Computed values

We ran HSE06@PBE on a free-standing 2D crystal of ordered W₀.₅Mo₀.₅S₂ and found that its electron affinity is 3.59 eV.
When TaMo₃CN (No. 8) (under biaxial strain of +0.75% in the (001) plane) is calculated with DFT-PBEsol, the volume is 12.4 Å³ per atom.
When In2Al3N5 (R-3m) (-1.2% biaxial strain in the (0001) plane) is calculated with DFT-PBE, the lattice constant a is 3.021 Å, the lattice constant c is 38.15 Å, the density is 6.290 g/cm³, the mean distance to the nearest neighbour is 2.115 Å, the shortest distance from N to its first shell of neighbours is 2.067 Å and the longest distance from N to its first shell of neighbours is 2.290 Å.
We ran DFT-HSE06 on ordered Zr₀.₈Hf₀.₂Se₂ (No. 71) and found that its calculated band gap is 0.00 eV.